DFT results

Compound & Space group & System & Method & Remark & Energy of substitution [eV] \\
\hline
In$_2$GaSe$_3$ & #1 & Cd substitutional on Ga (site 2 of 2), 1-in-6 replacement & r²SCAN+D3(BJ) & - & 0.94 \\
Mn$_3$Sn & #194 & Pb substitutional on Sn, 1-in-6 replacement & vdW-DF2 & doubtful: it includes the strain energy of another functional's geometry & 1.14 \\
ordered GaSe$_{0.5}$S$_{0.5}$ & #156 & Br substitutional on S (site 1 of 2), 1-in-8 replacement & LDA & doubtful: it includes the strain energy of another functional's geometry & 1.01 \\
CrFeB$_4$ & #187 & Mn substitutional on Fe, 1-in-4 replacement & SevenNet-0 (machine-learned potential) & - & -0.52 \\
ordered In$_{0.25}$Ga$_{0.75}$Se$_{0.75}$S$_{0.25}$ & #156 & Cl substitutional on Se (site 1 of 3), 1-in-12 replacement & PBE+D3 & doubtful: it includes the strain energy of another functional's geometry & 0.62 \\
KY$_2$CuS$_4$ & #63 & N substitutional on S (next to 4 Y), 1-in-16 replacement & PET-OMat-S (machine-learned potential) & - & 3.21 \\
ordered Mg$_{0.5}$Cd$_{0.5}$S$_{0.5}$Se$_{0.5}$ & #156 & Ag substitutional on Cd, 1-in-9 replacement & PBEsol & - & 2.16 \\
ordered Zr$_{0.5}$Ti$_{0.5}$N & #6 & Mo substitutional on Ti (site 1 of 3), 1-in-6 replacement & PBE & - & 2.77 \\
trigonal Te & #152 & substitutional As dopant, 1-in-27 replacement & PBEsol & doubtful & 0.10 \\
TiCrN$_2$ & #123 & Mn substitutional on Cr, 1-in-8 replacement & PBEsol & - & 0.31 \\
RbTlO & P4/nmm & P substituting for O, 1 in 8 & PBEsol & - & 3.32 \\
Na$_2$CuTiS$_4$ & #187 & vanadium substitutional on Ti, 1-in-4 replacement & PET-MAD-S 1.6 (machine-learned potential) & - & 1.17 \\
MoRe$_3$S$_4$Te$_4$ & #160 & P substitutional on S (next to 3 Re), 1-in-8 replacement & r2SCAN & - & 0.83 \\
TiAl$_2$ & #141 & Zn substitutional on Al (next to 6 Al and 6 Ti), 1-in-16 replacement & SevenNet-l3i5 (machine-learned potential) & - & 0.18 \\
rock salt TiC & #225 & N substitutional on C, 1-in-16 replacement & r2SCAN & - & -2.31 \\
Pt4Te7S & P3 & Br substituting for Te (site 2 of 3), 1 in 21 & PET-MAD-S 1.6 (machine-learned potential) & doubtful: it includes the strain energy of another functional's geometry & 0.58 \\
ordered WS$_{1.5}$Se$_{0.5}$ & #156 & Bi substitutional on W (next to 6 S), 1-in-8 replacement & r²SCAN+rVV10 & doubtful: it includes the strain energy of another functional's geometry & 6.02 \\
ordered Ge$_{0.25}$Si$_{0.75}$ & #148 & In substitutional on Ge, 1-in-8 replacement & PBE & - & 0.44 \\
monoclinic CsH$_2$PO$_4$ & #11 & Ge substitutional on P, 1-in-4 replacement & r2SCAN & - & 4.77 \\
ScInN2 & P3m1 & O substituting for N (site 4 of 6), 1 in 18 & PBEsol & - & -2.29 \\
LiHg$_3$ & #194 & Zn substitutional on Li, 1-in-6 replacement & LDA & - & 1.46 \\
ordered AlP$_{0.75}$As$_{0.25}$ & #38 & C substitutional on As, doped at 1 in 4, biaxially strained by -1.2% in the (001) plane & revTPSS & doubtful: it includes the strain energy of another functional's geometry & 1.67 \\
cubic Y$_2$O$_3$ & #206 & Ti substitutional on Y (site 2 of 2), 1-in-16 replacement & LDA & doubtful: it includes the strain energy of another functional's geometry & 2.77 \\
ordered Cs$_{0.75}$Rb$_{0.25}$F & #221 & Ba substitutional on Rb, 1-in-4 replacement & optB88-vdW & doubtful: it includes the strain energy of another functional's geometry & 0.60 \\